Computed values

free pair of neutral nitrogen and tin atoms, head-on impact, CM-frame energies, lowest electronic state obtained / scalar-relativistic Hartree-Fock (remark: not checked against measurements) / r_min at 1 eV 1.727 Å / r_min at 3 eV 1.577 Å / r_min at 10 eV 1.377 Å / r_min at 30 eV 1.162 Å / r_min at 100 eV 0.890 Å / r_min at 300 eV 0.660 Å
system of two uncharged Mn atoms in free space, head-on impact, CM-frame energies, lowest electronic state obtained / scalar-relativistic PBE0 (remark: not checked against measurements) / r_min at 1000 eV 0.510 Å / r_min at 3000 eV 0.350 Å
free pair of neutral chromium and gold atoms, head-on impact, CM-frame energies, lowest electronic state obtained / scalar-relativistic ωB97M-V (remark: not checked against measurements) / r_min at 1 eV 1.919 Å / r_min at 3 eV 1.814 Å / r_min at 10 eV 1.614 Å / r_min at 30 eV 1.379 Å / r_min at 100 eV 1.099 Å / r_min at 300 eV 0.868 Å
free pair of neutral sulfur and tellurium atoms, head-on impact, CM-frame energies, lowest electronic state obtained / scalar-relativistic Hartree-Fock (remark: not checked against measurements; the basis may hold a barely bound electron too tightly) / r_min at 3000 eV 0.3904 Å
free pair of neutral cobalt and zinc atoms, head-on impact, CM-frame energies, lowest electronic state obtained / scalar-relativistic PBE0 (remark: not checked against measurements) / r_min at 1 eV 1.902 Å / r_min at 3 eV 1.729 Å / r_min at 10 eV 1.485 Å / r_min at 30 eV 1.238 Å / r_min at 100 eV 0.976 Å / r_min at 300 eV 0.753 Å
free pair of neutral calcium and chromium atoms, head-on impact, CM-frame energies, lowest electronic state obtained / scalar-relativistic Hartree-Fock (remark: not checked against measurements) / r_min at 1 eV 2.561 Å / r_min at 3 eV 2.109 Å / r_min at 10 eV 1.620 Å / r_min at 30 eV 1.265 Å / r_min at 100 eV 0.940 Å / r_min at 300 eV 0.703 Å
an isolated pair of neutral Rb atoms, lowest electronic state found, head-on collision, by centre-of-mass energy / scalar-relativistic CCSD(T) (remark: not checked against measurements) / r_min at 1 eV 2.660 Å / r_min at 3 eV 2.317 Å / r_min at 10 eV 1.932 Å / r_min at 30 eV 1.579 Å / r_min at 100 eV 1.203 Å / r_min at 300 eV 0.895 Å
free pair of neutral rhodium and lanthanum atoms, head-on impact, CM-frame energies, lowest electronic state obtained / scalar-relativistic ωB97M-V (remark: not checked against measurements) / r_min at 1 eV 1.698 Å / r_min at 3 eV 1.657 Å / r_min at 10 eV 1.556 Å / r_min at 30 eV 1.402 Å / r_min at 100 eV 1.183 Å / r_min at 300 eV 0.967 Å
free pair of neutral beryllium and iridium atoms, head-on impact, CM-frame energies, lowest electronic state obtained / scalar-relativistic PBE0 (remark: not checked against measurements; lacks spin-orbit coupling, which matters here) / r_min at 1 eV 1.448 Å / r_min at 3 eV 1.378 Å / r_min at 10 eV 1.231 Å / r_min at 30 eV 1.024 Å / r_min at 100 eV 0.789 Å
an isolated pair of neutral Mo and Lu atoms, lowest electronic state found, head-on collision, by centre-of-mass energy / scalar-relativistic LDA (remark: not checked against measurements) / r_min at 1 eV 1.762 Å / r_min at 3 eV 1.693 Å / r_min at 10 eV 1.553 Å / r_min at 30 eV 1.374 Å / r_min at 100 eV 1.141 Å / r_min at 300 eV 0.925 Å
free pair of neutral oxygen and sodium atoms, head-on impact, CM-frame energies, lowest electronic state obtained / scalar-relativistic CCSD(T) (remark: not checked against measurements; less sure, as one determinant describes the pair poorly) / r_min at 10 eV 1.174 Å
an isolated pair of neutral Cs and Lu atoms, lowest electronic state found, head-on collision, by centre-of-mass energy / scalar-relativistic PBE0 (remark: not checked against measurements) / r_min at 1 eV 2.591 Å / r_min at 3 eV 2.304 Å / r_min at 10 eV 1.951 Å / r_min at 30 eV 1.623 Å / r_min at 100 eV 1.283 Å / r_min at 300 eV 1.002 Å
an isolated pair of neutral F and Al atoms, lowest electronic state found, head-on collision, by centre-of-mass energy / scalar-relativistic r²SCAN (remark: not checked against measurements) / r_min at 1000 eV 0.3226 Å / r_min at 3000 eV 0.1917 Å
an isolated pair of neutral Ca and Nb atoms, lowest electronic state found, head-on collision, by centre-of-mass energy / scalar-relativistic MP2 (remark: not checked against measurements) / r_min at 10 eV 1.584 Å / r_min at 30 eV 1.335 Å / r_min at 100 eV 1.051 Å / r_min at 300 eV 0.811 Å / r_min at 1000 eV 0.567 Å
free pair of neutral molybdenum and iridium atoms, head-on impact, CM-frame energies, lowest electronic state obtained / scalar-relativistic ωB97M-V (remark: not checked against measurements) / r_min at 300 eV 0.952 Å / r_min at 1000 eV 0.723 Å / r_min at 3000 eV 0.530 Å
free pair of neutral niobium and tungsten atoms, head-on impact, CM-frame energies, lowest electronic state obtained / scalar-relativistic LDA (remark: not checked against measurements; lacks spin-orbit coupling, which matters here) / r_min at 1 eV 1.592 Å / r_min at 3 eV 1.558 Å / r_min at 10 eV 1.476 Å / r_min at 30 eV 1.342 Å / r_min at 100 eV 1.139 Å
free pair of neutral hydrogen and antimony atoms, head-on impact, CM-frame energies, lowest electronic state obtained / scalar-relativistic CCSD(T) (remark: not checked against measurements) / r_min at 1 eV 1.223 Å / r_min at 3 eV 1.144 Å / r_min at 10 eV 0.984 Å / r_min at 30 eV 0.777 Å / r_min at 100 eV 0.534 Å / r_min at 300 eV 0.3573 Å
an isolated pair of neutral Be and W atoms, lowest electronic state found, head-on collision, by centre-of-mass energy / scalar-relativistic ωB97M-V (remark: not checked against measurements; lacks spin-orbit coupling, which matters here) / r_min at 1 eV 1.767 Å / r_min at 3 eV 1.579 Å / r_min at 10 eV 1.298 Å / r_min at 30 eV 1.040 Å / r_min at 100 eV 0.792 Å
free pair of neutral scandium and iodine atoms, head-on impact, CM-frame energies, lowest electronic state obtained / scalar-relativistic CCSD(T) (remark: not checked against measurements; less sure, as one determinant describes the pair poorly) / r_min at 3000 eV 0.4227 Å
free pair of neutral barium and lanthanum atoms, head-on impact, CM-frame energies, lowest electronic state obtained / scalar-relativistic Hartree-Fock (remark: not checked against measurements) / r_min at 1 eV 2.754 Å / r_min at 3 eV 2.445 Å / r_min at 10 eV 2.083 Å / r_min at 30 eV 1.753 Å / r_min at 100 eV 1.389 Å / r_min at 300 eV 1.050 Å
an isolated pair of neutral Ne and Ca atoms, lowest electronic state found, head-on collision, by centre-of-mass energy / scalar-relativistic LDA (remark: not checked against measurements) / r_min at 1000 eV 0.389 Å / r_min at 3000 eV 0.2372 Å
an isolated pair of neutral H and Ca atoms, lowest electronic state found, head-on collision, by centre-of-mass energy / scalar-relativistic CCSD(T) (remark: not checked against measurements) / r_min at 1000 eV 0.1343 Å / r_min at 3000 eV 0.0637 Å
an isolated pair of neutral Zn and Te atoms, lowest electronic state found, head-on collision, by centre-of-mass energy / scalar-relativistic r²SCAN (remark: not checked against measurements) / r_min at 1000 eV 0.640 Å / r_min at 3000 eV 0.4589 Å
free pair of neutral iron and rubidium atoms, head-on impact, CM-frame energies, lowest electronic state obtained / scalar-relativistic CCSD(T) (remark: not checked against measurements) / r_min at 1 eV 2.205 Å / r_min at 3 eV 1.899 Å / r_min at 30 eV 1.298 Å / r_min at 100 eV 1.025 Å / r_min at 300 eV 0.803 Å / r_min at 1000 eV 0.578 Å
free pair of neutral vanadium and xenon atoms, head-on impact, CM-frame energies, lowest electronic state obtained / scalar-relativistic PBE0 (remark: not checked against measurements) / r_min at 1000 eV 0.616 Å / r_min at 3000 eV 0.4353 Å
free pair of neutral phosphorus and palladium atoms, head-on impact, CM-frame energies, lowest electronic state obtained / scalar-relativistic Hartree-Fock (remark: not checked against measurements) / r_min at 1 eV 1.828 Å / r_min at 3 eV 1.693 Å / r_min at 10 eV 1.474 Å / r_min at 30 eV 1.249 Å / r_min at 100 eV 1.003 Å / r_min at 300 eV 0.785 Å
free pair of neutral beryllium and gallium atoms, head-on impact, CM-frame energies, lowest electronic state obtained / scalar-relativistic Hartree-Fock (remark: not checked against measurements) / r_min at 1 eV 1.847 Å / r_min at 3 eV 1.590 Å / r_min at 10 eV 1.280 Å / r_min at 30 eV 0.972 Å / r_min at 100 eV 0.694 Å / r_min at 300 eV 0.4938 Å
an isolated pair of neutral Ca and Cs atoms, lowest electronic state found, head-on collision, by centre-of-mass energy / scalar-relativistic CCSD(T) (remark: not checked against measurements; less sure, as one determinant describes the pair poorly) / r_min at 10 eV 1.963 Å
free pair of neutral lithium and copper atoms, head-on impact, CM-frame energies, lowest electronic state obtained / scalar-relativistic LDA (remark: not checked against measurements) / r_min at 1000 eV 0.2632 Å / r_min at 3000 eV 0.1553 Å
free pair of neutral magnesium and krypton atoms, head-on impact, CM-frame energies, lowest electronic state obtained / scalar-relativistic MP2 (remark: not checked against measurements) / r_min at 1 eV 2.439 Å / r_min at 3 eV 2.011 Å / r_min at 10 eV 1.631 Å / r_min at 30 eV 1.315 Å / r_min at 100 eV 0.964 Å / r_min at 300 eV 0.708 Å
an isolated pair of neutral O and Fe atoms, lowest electronic state found, head-on collision, by centre-of-mass energy / scalar-relativistic CCSD(T) (remark: not checked against measurements) / r_min at 1 eV 1.254 Å / r_min at 3 eV 1.208 Å / r_min at 10 eV 1.092 Å / r_min at 30 eV 0.927 Å / r_min at 100 eV 0.720 Å / r_min at 300 eV 0.548 Å
free pair of neutral neon and ruthenium atoms, head-on impact, CM-frame energies, lowest electronic state obtained / scalar-relativistic Hartree-Fock (remark: not checked against measurements) / r_min at 1 eV 2.131 Å / r_min at 3 eV 1.804 Å / r_min at 10 eV 1.492 Å / r_min at 30 eV 1.212 Å / r_min at 100 eV 0.921 Å / r_min at 300 eV 0.683 Å